Relaxed structures from a DFT study of an ordered monolayer of the carboxylic acid C13H10O2 (R-COOH → RCOO* + H*, R = biphenyl-4-yl, H* on a surface anion) on bare rutile TiO2(110)

They can include metastable forms, forms that only their symmetry keeps from distorting, and reference structures, such as a clean host or a free molecule. Many lattices were held, and may come from another functional. Learned potentials proposed many of the starting structures, and made any amorphous part.

A slab (26 C, 24 H, 30 O and 12 Ti atoms), relaxed in rev-vdW-DF2 with the first 18 atoms held:
92
Lattice="4.7614 3.4867 0 -3.8299 5.23 0 0 0 42" pbc="T T F"
H -3.136 5.734 1
H -0.756 7.477 1
H -0.01 4.998 1.433
H 2.371 6.741 1.433
O -1.346 6.812 1.391
O 1.035 8.555 1.391
O -1.915 2.615 2.001
O 0.466 4.358 2.001
Ti 0 0 3.27
Ti 2.381 1.743 3.27
O 0.441 1.895 3.27
Ti -0.725 3.487 3.27
O 2.821 3.639 3.27
O -1.89 5.078 3.27
Ti 1.656 5.23 3.27
O 0.491 6.821 3.27
O -1.915 2.615 4.538
O 0.466 4.358 4.538
O -3.815 5.214 5.308
O -1.423 6.967 5.308
O 0.039 2.453 6.533
O -1.456 4.504 6.546
Ti -2.622 6.091 6.538
Ti -1.904 2.606 6.627
O 2.421 4.198 6.553
Ti 0.48 4.344 6.563
O 0.918 6.241 6.565
Ti -0.242 7.835 6.557
O -3.801 5.227 7.864
O -1.449 6.964 7.868
O -1.883 2.625 8.544
O 0.47 4.323 8.531
Ti -0.691 3.487 9.829
O 2.838 3.641 9.777
Ti -3.812 5.208 9.8
O 0.508 6.794 9.774
Ti -1.435 6.974 9.809
O 0.46 1.868 9.931
O -1.878 5.081 9.926
Ti 1.624 5.184 9.902
O 0.477 4.344 11.076
O 2.851 6.083 11.118
O 0.696 8.484 11.838
O 2.66 1.964 11.856
H -1.644 2.554 12.11
C -0.237 7.849 12.445
H 0.128 4.397 12.546
O -1.233 2.598 13.572
O 0.021 4.505 13.57
C 3.6 2.651 13.932
H -2.953 5.069 14.05
H 1.564 1.983 14.127
C -0.646 3.53 14.158
C 0.921 8.278 14.623
C 2.46 2.3 14.665
C -0.644 3.61 15.635
H 0.583 5.381 15.732
H 2.895 5.339 15.842
C 0.934 8.311 16.013
C 2.47 2.36 16.055
C 0.045 4.626 16.307
C -1.332 2.642 16.375
H -2.903 5.122 16.509
H 1.554 2.096 16.586
C 3.622 2.747 16.77
C 0.047 4.666 17.697
C -1.327 2.688 17.764
H 0.594 5.471 18.185
C 3.635 2.797 18.256
H 2.892 5.4 18.305
H -2.872 5.132 18.439
H 1.556 2.217 18.521
C -0.637 3.7 18.462
C 2.487 2.495 19.016
C 0.968 8.379 18.971
C -0.623 3.744 19.944
H 0.51 5.595 20.1
H 3.006 5.396 20.226
C 2.498 2.548 20.411
C 0.985 8.424 20.365
C 0.017 4.787 20.641
C -1.247 2.742 20.711
H -2.854 5.211 20.882
H 1.587 2.31 20.964
C 3.663 2.896 21.094
C 0.032 4.826 22.033
C -1.223 2.774 22.103
H 3.673 2.936 22.187
H 0.531 5.658 22.536
H 3.053 5.458 22.664
C -0.585 3.818 22.776
H -0.57 3.847 23.868

A slab (26 C, 24 H, 30 O and 12 Ti atoms), relaxed in rev-vdW-DF2 with the first 18 atoms held:
92
Lattice="-6.2106 3.4867 0 -4.7614 -3.4867 0 0 0 42" pbc="T T F"
H -10.278 0.504 1
H -7.898 2.247 1
H -7.152 -0.232 1.433
H -4.771 1.511 1.433
O -8.488 1.582 1.391
O -6.107 3.325 1.391
O -6.676 -0.872 2.001
O -4.296 0.872 2.001
Ti -2.381 -1.743 3.27
O -4.321 -1.591 3.27
O -9.032 -0.152 3.27
Ti -5.486 0 3.27
Ti 0 0 3.27
O -1.94 0.152 3.27
O -6.651 1.591 3.27
Ti -3.105 1.743 3.27
O -6.676 -0.872 4.538
O -4.296 0.872 4.538
O -8.565 1.734 5.307
O -6.189 3.475 5.307
O -4.717 -1.032 6.54
O -2.34 0.707 6.549
Ti -9.753 0.862 6.536
Ti -6.653 -0.881 6.634
O -8.598 -0.733 6.557
Ti -4.278 0.861 6.557
O -6.218 1.014 6.553
Ti -7.378 2.606 6.561
O -10.946 -0.002 7.861
O -8.576 1.73 7.87
O -4.298 0.855 8.531
O -6.646 -0.881 8.551
Ti -4.734 -3.463 9.793
O -1.927 0.154 9.766
O -6.622 1.574 9.797
Ti -8.543 1.721 9.819
Ti -3.113 1.678 9.801
O -4.285 -1.603 9.921
O -9.015 -0.142 9.905
Ti -5.455 0.021 9.923
O -6.68 -0.891 11.14
O -4.263 0.874 11.062
O -0.242 -0.156 11.799
O -2.062 -1.507 11.878
H -6.968 -0.908 12.112
C -1.154 -0.795 12.437
H -4.239 0.832 12.554
O -4.312 0.754 13.581
O -7.497 -1.088 13.651
H -4.577 -2.442 13.869
C -1.122 -0.67 13.916
C -3.522 1.609 14.208
H -8.654 1.158 14.279
C -5.106 -3.151 14.511
C -8.06 1.95 14.738
H -5.067 -0.064 15.677
C -3.652 1.549 15.684
C -5.039 -3.041 15.894
H -7.003 -0.358 15.999
C -7.986 2.073 16.122
H -4.436 -2.234 16.31
C -4.5 0.626 16.304
C -7.667 -1.071 16.484
C -0.975 -0.438 16.742
H -8.549 1.366 16.73
C -4.604 0.584 17.689
C -7.791 -1.103 17.868
H -5.266 -0.158 18.132
H -4.211 -2.199 18.217
C -0.872 -0.345 18.22
H -7.209 -0.394 18.456
C -3.88 1.469 18.512
H -8.467 1.532 18.668
C -4.791 -2.887 18.832
C -7.805 2.292 19.08
C -3.993 1.434 19.991
H -5.291 -0.298 20.06
C -4.672 -2.798 20.217
H -7.504 -0.316 20.359
C -7.698 2.392 20.468
H -4 -2.059 20.65
C -4.759 0.453 20.641
C -8.098 -1.112 20.806
C -0.646 -0.151 21.05
H -8.271 1.717 21.106
C -4.839 0.387 22.03
H -0.553 -0.081 22.137
C -8.203 -1.151 22.194
H -5.419 -0.415 22.494
H -7.7 -0.388 22.793
C -4.184 1.332 22.82
H -4.254 1.29 23.91

A slab (26 C, 24 H, 30 O and 12 Ti atoms), relaxed in rev-vdW-DF2 with the first 18 atoms held:
92
Lattice="4.7614 3.4867 0 -3.8299 5.23 0 0 0 42" pbc="T T F"
H -3.136 5.734 1
H -0.756 7.477 1
H -0.01 4.998 1.433
H 2.371 6.741 1.433
O -1.346 6.812 1.391
O 1.035 8.555 1.391
O -1.915 2.615 2.001
O 0.466 4.358 2.001
Ti 0 0 3.27
Ti 2.381 1.743 3.27
O 0.441 1.895 3.27
Ti -0.725 3.487 3.27
O 2.821 3.639 3.27
O -1.89 5.078 3.27
Ti 1.656 5.23 3.27
O 0.491 6.821 3.27
O -1.915 2.615 4.538
O 0.466 4.358 4.538
O -3.813 5.215 5.309
O -1.42 6.968 5.309
O 0.037 2.451 6.535
O -1.458 4.501 6.548
Ti -2.613 6.097 6.537
Ti -1.895 2.608 6.564
O 2.425 4.2 6.556
Ti 0.485 4.35 6.629
O 0.922 6.244 6.567
Ti -0.232 7.84 6.561
O -3.798 5.228 7.87
O -1.446 6.964 7.866
O -1.881 2.625 8.534
O 0.468 4.323 8.545
Ti -0.716 3.467 9.828
O 2.84 3.645 9.776
Ti -3.81 5.209 9.81
O 0.511 6.8 9.78
Ti -1.432 6.974 9.805
O 0.465 1.873 9.931
O -1.874 5.085 9.934
Ti 1.729 5.258 9.906
O -1.891 2.609 11.08
O 0.497 4.357 11.119
O 2.646 1.963 11.838
O 0.681 8.485 11.859
H 0.219 4.42 12.107
C -0.261 7.842 12.445
H -1.569 2.594 12.556
O -1.479 2.509 13.584
O -0.208 4.405 13.565
C 3.538 2.611 13.933
H 1.498 1.939 14.037
H -3.022 5.032 14.14
C -0.812 3.49 14.161
C 2.377 2.23 14.616
C 0.836 8.212 14.673
C -0.832 3.439 15.639
H 0.391 5.199 15.824
H 2.698 5.16 15.758
C 2.347 2.226 16.007
C 0.809 8.181 16.064
C -1.53 2.438 16.324
C -0.151 4.422 16.367
H 1.417 1.937 16.497
H -3.043 4.969 16.6
C 3.478 2.577 16.772
C -1.546 2.426 17.714
C -0.171 4.404 17.756
H 2.662 5.118 18.213
C 3.448 2.555 18.258
H 0.367 5.188 18.288
H 1.363 1.963 18.43
C -0.87 3.407 18.467
H -3.068 4.885 18.533
C 2.278 2.215 18.967
C 0.758 8.104 19.024
C -0.895 3.39 19.949
H 2.731 5.031 20.129
H 0.235 5.231 20.207
C 2.247 2.197 20.362
C 0.732 8.077 20.419
C -1.54 2.361 20.659
C -0.276 4.405 20.703
H 1.32 1.931 20.874
H -3.123 4.838 20.977
C 3.39 2.511 21.097
C -1.562 2.343 22.052
C -0.307 4.396 22.095
H 3.368 2.492 22.189
H 2.698 5.007 22.566
H 0.175 5.208 22.645
C -0.948 3.363 22.782
H -0.969 3.352 23.874

A slab (26 C, 26 H, 43 O and 18 Ti atoms), relaxed in rev-vdW-DF2 with the first 27 atoms held:
113
Lattice="-8.5913 1.7433 0 1.4492 -6.9734 0 0 0 42" pbc="T T F"
H -6.449 -4.726 1
H -4.068 -2.983 1
H -1.687 -1.239 1
H -3.322 -5.462 1.433
H -0.941 -3.719 1.433
O -4.658 -3.648 1.391
O -2.277 -1.905 1.391
H -7.152 -0.232 1.433
O -8.488 1.582 1.391
O -0.466 -4.358 2.001
O -6.676 -0.872 2.001
O -4.296 0.872 2.001
O -5.202 -5.382 3.27
Ti -1.656 -5.23 3.27
O -2.821 -3.639 3.27
Ti -4.761 -3.487 3.27
Ti 0.725 -3.487 3.27
O -6.701 -3.335 3.27
O -0.441 -1.895 3.27
Ti -2.381 -1.743 3.27
O -4.321 -1.591 3.27
Ti -5.486 0 3.27
Ti 0 0 3.27
O -1.94 0.152 3.27
O -0.466 -4.358 4.538
O -6.676 -0.872 4.538
O -4.296 0.872 4.538
O -4.747 -3.5 5.306
O -2.358 -1.747 5.303
O -8.568 1.733 5.316
O -0.892 -6.262 6.543
O -2.385 -4.212 6.547
O -7.1 -2.774 6.544
Ti -3.553 -2.632 6.511
O -4.724 -1.032 6.549
Ti -5.943 -4.375 6.58
Ti -0.449 -4.358 6.574
O -0.014 -2.475 6.553
Ti -6.664 -0.882 6.598
Ti -1.169 -0.862 6.56
Ti -4.284 0.857 6.597
O -6.221 1.013 6.555
O -4.738 -3.499 7.856
O -2.365 -1.75 7.852
O -8.579 1.74 7.892
O -2.83 -6.091 8.532
O -0.427 -4.383 8.541
O -6.692 -0.872 8.541
Ti -1.648 -5.18 9.737
O -4.329 -1.583 9.741
O -2.785 -3.654 9.791
Ti -4.765 -3.488 9.787
Ti -2.393 -1.719 9.76
O -5.163 -5.38 9.885
O -6.666 -3.346 9.898
O -0.452 -1.917 9.902
Ti -5.534 -0.049 9.879
O -1.937 0.13 9.872
Ti -8.584 1.728 9.894
Ti -7.826 -1.711 9.961
O -0.458 -4.401 11.133
O -6.635 -0.9 11.082
O -4.232 0.823 11.15
H -3.742 0.217 11.745
O -4.425 -3.35 11.806
O -2.713 -1.859 11.834
O -0.008 0.001 11.831
H -0.089 -4.865 12.013
C -3.438 -2.772 12.385
H -7.737 -0.238 12.916
C 1.202 -6.498 13.012
O 0.474 -5.489 13.22
H -3.871 -5.208 13.402
C -3.055 -3.238 13.735
C -7.679 0.201 13.911
C -3.303 -4.574 14.086
C -8.21 1.48 14.137
H -2.129 -1.38 14.327
C -2.33 -2.416 14.609
H -6.745 -1.527 14.748
C -7.096 -0.512 14.95
C -2.783 -5.088 15.267
C -6.699 -4.944 15.425
H -4.42 0.84 15.523
H -7.121 -3.952 15.609
C -1.844 -2.927 15.806
H -5.125 -1.953 16.009
C -2.037 -4.28 16.145
C -6.991 0.039 16.242
H -1.251 -2.281 16.458
C -7.532 1.325 16.455
H -2.589 0.153 16.55
C -5.394 -1.729 17.044
C -6.327 -0.713 17.331
C -1.056 -6.192 17.44
H -5.998 -5.173 17.435
C -1.466 -4.847 17.385
H -4.063 -3.236 17.81
C -4.778 -2.45 18.065
C -1.312 -4.06 18.541
H -1.646 -3.02 18.53
H -1.638 -0.795 18.623
C -1.96 0.249 18.607
C -6.604 -0.44 18.684
H -7.341 0.324 18.943
C -5.062 -2.163 19.402
C -0.364 -5.93 19.746
C -0.769 -4.594 19.708
C -5.975 -1.15 19.705
H -4.573 -2.725 20.201
H -0.662 -3.964 20.593
H 0.066 -6.35 20.658
H -6.211 -0.919 20.747

A slab (26 C, 26 H, 43 O and 18 Ti atoms), relaxed in rev-vdW-DF2 with the first 27 atoms held:
113
Lattice="7.142 5.2301 0 -3.8299 5.23 0 0 0 42" pbc="T T F"
H -3.136 5.734 1
H -0.756 7.477 1
H 1.625 9.221 1
H -0.01 4.998 1.433
H 2.371 6.741 1.433
O -1.346 6.812 1.391
H 4.751 8.485 1.433
O 1.035 8.555 1.391
O 3.415 10.299 1.391
O -1.915 2.615 2.001
O 0.466 4.358 2.001
O 2.846 6.102 2.001
Ti 0 0 3.27
Ti 2.381 1.743 3.27
O 0.441 1.895 3.27
Ti -0.725 3.487 3.27
Ti 4.761 3.487 3.27
O 2.821 3.639 3.27
O -1.89 5.078 3.27
Ti 1.656 5.23 3.27
O 5.202 5.382 3.27
O 0.491 6.821 3.27
Ti 4.037 6.973 3.27
O 2.871 8.565 3.27
O -1.915 2.615 4.538
O 0.466 4.358 4.538
O 2.846 6.102 4.538
O -3.809 5.217 5.3
O -1.42 6.965 5.308
O 0.948 8.702 5.314
O 0.042 2.457 6.542
O 2.422 4.2 6.544
O 4.798 5.935 6.536
Ti -2.613 6.101 6.515
Ti 2.136 9.569 6.55
Ti -1.895 2.602 6.578
Ti 0.48 4.354 6.61
O -1.458 4.5 6.564
Ti 2.859 6.085 6.575
O 0.924 6.244 6.558
Ti -0.229 7.845 6.589
O 3.302 7.984 6.554
O -3.82 5.226 7.839
O -1.438 6.977 7.866
O 0.952 8.703 7.891
O 0.509 4.363 8.547
O 2.858 6.077 8.544
O 5.245 7.805 8.523
O -1.857 5.05 9.738
Ti -3.791 5.188 9.749
Ti 4.059 6.919 9.712
O 0.433 1.885 9.788
Ti -1.428 6.933 9.805
Ti -0.629 3.494 9.872
O 2.834 3.619 9.909
O 5.23 5.378 9.882
O 0.482 6.806 9.906
O 2.902 8.559 9.862
Ti 0.946 8.702 9.888
Ti 1.641 5.175 9.992
O 0.459 4.336 11.096
O 2.871 6.145 11.125
O 5.202 7.868 11.133
O -3.543 5.365 11.786
H 4.731 8.42 11.792
O 0.972 8.69 11.841
O 2.07 1.533 11.858
H 2.692 6.77 11.96
C 1.033 0.999 12.385
H 3.117 4.692 12.993
C 1.501 8.409 12.985
O 2.492 7.633 13.119
H 5.658 6.397 13.15
C 0.578 1.442 13.723
C -0.809 1.515 13.933
C 3.524 4.564 13.997
C 4.686 3.799 14.169
H -1.296 7.065 14.556
C 1.455 1.878 14.724
H 2.019 5.769 14.922
C -1.309 2.074 15.099
C 2.904 5.152 15.09
H 4.751 7.371 15.232
C 1.378 8.853 15.46
H 2.273 8.241 15.598
C 0.946 2.383 15.919
C -0.442 2.522 16.112
H -2.603 4.151 16.271
C 3.419 4.994 16.389
C 4.582 4.214 16.553
H 1.638 2.732 16.69
H 0.761 5.522 16.667
C -2.151 3.953 17.247
C -1.002 3.145 17.331
C 2.744 5.635 17.539
C 1.354 5.86 17.52
H 4.984 4.039 17.554
H -3.593 5.161 18.294
C -2.7 4.536 18.387
C -0.411 2.956 18.593
C 0.715 6.484 18.589
H -0.367 6.635 18.553
H 0.486 2.337 18.68
H 4.555 5.932 18.692
C 3.469 6.055 18.669
C -2.111 4.328 19.637
C -0.962 3.54 19.734
C 2.828 6.677 19.739
C 1.448 6.896 19.704
H -2.543 4.783 20.531
H 0.946 7.387 20.541
H 3.415 7.012 20.597
H -0.487 3.381 20.705

A slab (26 C, 26 H, 43 O and 18 Ti atoms), relaxed in rev-vdW-DF2 with the first 27 atoms held:
113
Lattice="-8.5913 1.7433 0 1.4492 -6.9734 0 0 0 42" pbc="T T F"
H -6.449 -4.726 1
H -4.068 -2.983 1
H -1.687 -1.239 1
H -3.322 -5.462 1.433
H -0.941 -3.719 1.433
O -4.658 -3.648 1.391
O -2.277 -1.905 1.391
H -7.152 -0.232 1.433
O -8.488 1.582 1.391
O -0.466 -4.358 2.001
O -6.676 -0.872 2.001
O -4.296 0.872 2.001
O -5.202 -5.382 3.27
Ti -1.656 -5.23 3.27
O -2.821 -3.639 3.27
Ti -4.761 -3.487 3.27
Ti 0.725 -3.487 3.27
O -6.701 -3.335 3.27
O -0.441 -1.895 3.27
Ti -2.381 -1.743 3.27
O -4.321 -1.591 3.27
Ti -5.486 0 3.27
Ti 0 0 3.27
O -1.94 0.152 3.27
O -0.466 -4.358 4.538
O -6.676 -0.872 4.538
O -4.296 0.872 4.538
O -4.709 -3.487 5.318
O -2.378 -1.78 5.319
O -8.565 1.722 5.291
O -0.886 -6.268 6.532
Ti -5.882 -4.339 6.462
O -7.1 -2.784 6.524
Ti -1.208 -0.922 6.458
Ti -0.443 -4.379 6.613
O -2.387 -4.219 6.589
O -0.003 -2.474 6.567
O -4.713 -1.038 6.555
Ti -6.657 -0.889 6.599
Ti -4.273 0.862 6.603
O -6.221 1.009 6.558
Ti -3.553 -2.624 6.723
O -7.133 -5.225 7.807
O -4.776 -3.502 7.898
O -2.343 -1.737 7.9
O -0.421 -4.391 8.549
O -6.635 -0.919 8.54
O -4.262 0.837 8.544
Ti -8.556 1.721 9.576
Ti -5.466 -0.025 9.78
O -5.198 -5.434 9.863
Ti -1.587 -5.226 9.94
O -2.81 -3.679 9.881
Ti 0.71 -3.54 9.95
O -0.379 -1.89 9.896
Ti -2.331 -1.761 9.942
O -4.271 -1.63 9.907
O -1.87 0.127 9.932
Ti -4.728 -3.521 9.954
O -6.687 -3.403 9.956
O -0.446 -4.374 11.097
O -6.609 -0.896 11.111
O -4.26 0.813 11.118
O -4.8 -3.609 11.904
O -2.287 -1.821 11.886
H -6.327 -1.447 11.993
H -3.873 0.317 11.981
C -5.556 -3.362 12.937
C -2.809 -1.445 13.013
H -5.89 1.124 12.982
H -1.538 -3.87 13.101
O -6.148 -2.259 13.098
O -3.438 -0.359 13.153
C -6.523 1.32 13.848
C -5.717 -4.413 13.962
C -2.031 -3.609 14.041
C -2.681 -2.371 14.164
H -6.215 -0.62 14.707
C -6.695 0.352 14.834
H -1.589 -5.495 14.958
C -2.05 -4.514 15.099
C -6.536 -4.156 15.075
H -7.03 -3.185 15.163
C -3.31 -2.039 15.373
H -3.796 -1.064 15.465
C -7.504 0.6 15.956
C -6.693 -5.121 16.058
C -2.71 -4.207 16.304
C -3.321 -2.943 16.425
H -5.684 -1.241 16.811
H 1.305 -6.63 16.946
H -0.848 -6.075 17.002
C -7.664 -0.403 17.03
C -2.756 -5.156 17.436
H -3.79 -2.657 17.37
C -6.626 -1.288 17.362
H -1.1 -1.57 17.495
C -1.707 -6.06 17.678
C -0.261 -2.207 17.78
H -4.693 -4.499 18.133
C -3.836 -5.144 18.338
C -6.764 -2.182 18.423
H -5.933 -2.841 18.687
C -0.401 -3.102 18.838
C -3.172 0.082 18.799
H -2.331 -0.589 18.989
C 0.649 -3.963 19.17
H -1.342 -3.15 19.392
C -5.306 0.995 19.453
C -4.242 0.124 19.696
H 0.541 -4.667 19.998
H -6.17 1.007 20.123
H -4.252 -0.529 20.571

A slab (13 C, 14 H, 28 O and 12 Ti atoms), relaxed in rev-vdW-DF2 with the first 18 atoms held:
67
Lattice="-6.2106 3.4867 0 -4.7614 -3.4867 0 0 0 42" pbc="T T F"
H -10.278 0.504 1
H -7.898 2.247 1
H -7.152 -0.232 1.433
H -4.771 1.511 1.433
O -8.488 1.582 1.391
O -6.107 3.325 1.391
O -6.676 -0.872 2.001
O -4.296 0.872 2.001
Ti -2.381 -1.743 3.27
O -4.321 -1.591 3.27
O -9.032 -0.152 3.27
Ti -5.486 0 3.27
Ti 0 0 3.27
O -1.94 0.152 3.27
O -6.651 1.591 3.27
Ti -3.105 1.743 3.27
O -6.676 -0.872 4.538
O -4.296 0.872 4.538
O -10.945 -0.013 5.314
O -8.574 1.731 5.315
Ti -6.656 -0.883 6.536
O -2.336 0.709 6.543
Ti -7.378 2.607 6.538
O -4.721 -1.039 6.55
O -8.596 -0.723 6.562
Ti -9.759 0.858 6.559
O -6.224 1.009 6.56
Ti -4.278 0.86 6.674
O -8.564 1.738 7.877
O -6.207 3.48 7.881
O -6.657 -0.897 8.532
O -4.275 0.87 8.547
Ti -2.391 -1.726 9.795
O -4.304 -1.58 9.781
O -9.021 -0.181 9.811
Ti -6.204 3.471 9.816
Ti -7.819 -1.685 9.864
Ti -5.532 -0.052 9.886
O -6.626 1.594 9.913
O -1.925 0.118 9.959
O -6.655 -0.894 11.052
O -4.26 0.835 11.188
H -3.799 0.267 11.839
O -10.66 0.164 11.856
O -8.834 1.506 11.855
C -9.556 0.57 12.367
H -7.01 0.506 13.146
C -9.017 -0.179 13.525
C -7.631 -0.171 13.734
H -6.147 2.434 14.103
C -5.064 2.42 14.253
C -7.052 -1.099 14.591
H -5.964 -1.152 14.671
C -4.481 1.515 15.133
H -3.693 -1.188 15.34
C -3.08 1.453 15.282
H -5.116 0.839 15.71
C -2.877 -0.93 16.02
C -2.438 0.403 16.102
H -8.796 0.515 16.647
C -8.455 1.549 16.749
C -1.348 0.699 16.938
H -5.759 -1.755 17.022
C -7.379 1.86 17.583
C -0.723 -0.305 17.677
H -6.883 1.072 18.156
H -10.855 -0.053 18.328

A slab (13 C, 14 H, 28 O and 12 Ti atoms), relaxed in rev-vdW-DF2 with the first 18 atoms held:
67
Lattice="4.7614 3.4867 0 -3.8299 5.23 0 0 0 42" pbc="T T F"
H -3.136 5.734 1
H -0.756 7.477 1
H -0.01 4.998 1.433
H 2.371 6.741 1.433
O -1.346 6.812 1.391
O 1.035 8.555 1.391
O -1.915 2.615 2.001
O 0.466 4.358 2.001
Ti 0 0 3.27
Ti 2.381 1.743 3.27
O 0.441 1.895 3.27
Ti -0.725 3.487 3.27
O 2.821 3.639 3.27
O -1.89 5.078 3.27
Ti 1.656 5.23 3.27
O 0.491 6.821 3.27
O -1.915 2.615 4.538
O 0.466 4.358 4.538
O -3.802 5.227 5.313
O -1.435 6.957 5.315
Ti -1.904 2.601 6.543
O 2.428 4.2 6.536
O 0.922 6.248 6.546
Ti -0.235 7.836 6.538
O 0.035 2.448 6.564
O -1.463 4.502 6.574
Ti -2.618 6.091 6.552
Ti 0.483 4.348 6.674
O 2.403 1.763 7.869
O 0.939 8.69 7.882
O 0.508 4.372 8.55
O 2.826 6.07 8.534
Ti -0.011 0.024 9.811
Ti 2.378 1.746 9.784
O 0.432 1.893 9.759
Ti -0.783 3.456 9.821
O -1.843 5.083 9.788
Ti 1.699 5.297 9.938
O 0.482 6.809 9.941
O 2.85 3.624 9.97
O -1.878 2.63 11.058
O 0.488 4.291 11.188
O 2.079 1.601 11.845
H 0.908 3.651 11.801
O -3.451 5.333 11.844
C -2.393 5.839 12.361
H 1.781 6.889 13.328
C -1.798 5.19 13.549
C -2.173 3.881 13.883
H -0.436 6.81 13.953
C -0.73 5.794 14.227
C -1.463 3.177 14.848
H 3.009 5.635 15.072
C -0.036 5.092 15.203
C -0.368 3.758 15.518
H -0.064 1.045 15.652
H 0.805 5.576 15.702
C 0.467 1.577 16.445
C 0.42 2.984 16.503
H -2.577 4.986 17.28
C -2.609 6.075 17.359
C 1.161 3.627 17.513
H 1.126 4.715 17.604
C 1.958 1.499 18.349
C 1.925 2.895 18.42
H -1.274 6.155 19.06
H 2.494 3.418 19.192

A slab (13 C, 14 H, 28 O and 12 Ti atoms), relaxed in rev-vdW-DF2 with the first 18 atoms held:
67
Lattice="-6.2106 3.4867 0 -4.7614 -3.4867 0 0 0 42" pbc="T T F"
H -10.278 0.504 1
H -7.898 2.247 1
H -7.152 -0.232 1.433
H -4.771 1.511 1.433
O -8.488 1.582 1.391
O -6.107 3.325 1.391
O -6.676 -0.872 2.001
O -4.296 0.872 2.001
Ti -2.381 -1.743 3.27
O -4.321 -1.591 3.27
O -9.032 -0.152 3.27
Ti -5.486 0 3.27
Ti 0 0 3.27
O -1.94 0.152 3.27
O -6.651 1.591 3.27
Ti -3.105 1.743 3.27
O -6.676 -0.872 4.538
O -4.296 0.872 4.538
O -10.95 -0.007 5.316
O -8.571 1.728 5.316
O -2.341 0.706 6.548
Ti -4.278 0.857 6.541
Ti -7.377 2.608 6.537
O -4.716 -1.035 6.555
O -8.61 -0.732 6.559
Ti -9.751 0.861 6.559
O -6.212 1.018 6.558
Ti -6.659 -0.88 6.675
O -8.568 1.74 7.881
O -6.202 3.47 7.881
O -6.678 -0.869 8.548
O -4.268 0.861 8.535
Ti -4.768 -3.447 9.794
O -4.321 -1.585 9.771
O -9.008 -0.163 9.829
Ti -8.564 1.744 9.814
Ti -5.415 0.047 9.889
O -6.65 1.585 9.927
Ti -3.171 1.729 9.874
O -1.908 0.137 9.954
O -4.278 0.864 11.066
O -6.621 -0.93 11.177
H -6.199 -1.561 11.799
O -8.827 1.495 11.848
O -4.503 -3.248 11.879
C -9.591 0.617 12.385
H -7.075 0.589 13.251
C -9.087 -0.103 13.578
C -7.708 -0.081 13.834
H -6.229 2.524 14.131
C -5.151 2.517 14.31
C -7.151 -0.987 14.728
H -6.066 -1.027 14.85
C -4.59 1.632 15.226
H -3.812 -1.063 15.447
C -3.195 1.571 15.41
H -5.24 0.967 15.8
C -3.009 -0.811 16.146
C -2.571 0.521 16.243
H -8.943 0.63 16.764
C -8.602 1.662 16.878
C -1.492 0.81 17.097
H -5.901 -1.646 17.191
C -7.537 1.966 17.73
C -0.88 -0.201 17.838
H -7.051 1.174 18.305
H -4.81 -3.441 18.502
